* ScBi2 (I4/mmm): r²SCAN+rVV10 11 component of the elastic stiffness tensor in Voigt notation 89.2 GPa, 12 component of the elastic stiffness tensor in Voigt notation 52.3 GPa, 13 component of the elastic stiffness tensor in Voigt notation 14.1 GPa, 33 component of the elastic stiffness tensor in Voigt notation 40.4 GPa, 44 component of the elastic stiffness tensor in Voigt notation 29.0 GPa, 66 component of the elastic stiffness tensor in Voigt notation 35.8 GPa
* Sn3SbAs2 (Fmm2, #42): r²SCAN+rVV10 44 component of the elastic stiffness tensor in Voigt notation 19.2 GPa, 55 component of the elastic stiffness tensor in Voigt notation 13.5 GPa, 66 component of the elastic stiffness tensor in Voigt notation 40.7 GPa
* RbGaH2 (Pnma, #62): DFT-r2SCAN 11 component of the elastic stiffness tensor in Voigt notation 26.7 GPa, 12 component of the elastic stiffness tensor in Voigt notation 8.1 GPa, 13 component of the elastic stiffness tensor in Voigt notation 12.2 GPa, 22 component of the elastic stiffness tensor in Voigt notation 65.9 GPa, 23 component of the elastic stiffness tensor in Voigt notation 10.8 GPa, 33 component of the elastic stiffness tensor in Voigt notation 20.7 GPa
* Re2SbO6 (C2/c, #15): DFT-r2SCAN 44 component of the elastic stiffness tensor in Voigt notation 189 GPa, 55 component of the elastic stiffness tensor in Voigt notation 81.2 GPa, 66 component of the elastic stiffness tensor in Voigt notation 88.8 GPa, 15 component of the elastic stiffness tensor in Voigt notation -32.9 GPa, 25 component of the elastic stiffness tensor in Voigt notation -14.4 GPa, 35 component of the elastic stiffness tensor in Voigt notation -36.3 GPa
* YSc2AlS6 (R3): DFT-r2SCAN 15 component of the elastic stiffness tensor in Voigt notation 8.0 GPa
* Cu2AuF8 (P-1, #2): r²SCAN+rVV10 11 component of the elastic stiffness tensor in Voigt notation 81.6 GPa, 12 component of the elastic stiffness tensor in Voigt notation 28.0 GPa, 13 component of the elastic stiffness tensor in Voigt notation 34.1 GPa, 22 component of the elastic stiffness tensor in Voigt notation 72.4 GPa, 23 component of the elastic stiffness tensor in Voigt notation 32.3 GPa, 33 component of the elastic stiffness tensor in Voigt notation 60.5 GPa
* tellurium trioxide (Pnma, #62): DFT-r2SCAN 44 component of the elastic stiffness tensor in Voigt notation 69.7 GPa, 55 component of the elastic stiffness tensor in Voigt notation 246 GPa, 66 component of the elastic stiffness tensor in Voigt notation 57.6 GPa
* Pd2PtAl (Fmmm): DFT-r2SCAN 11 component of the elastic stiffness tensor in Voigt notation 213 GPa, 12 component of the elastic stiffness tensor in Voigt notation 186 GPa, 13 component of the elastic stiffness tensor in Voigt notation 173 GPa, 22 component of the elastic stiffness tensor in Voigt notation 239 GPa, 23 component of the elastic stiffness tensor in Voigt notation 156 GPa, 33 component of the elastic stiffness tensor in Voigt notation 244 GPa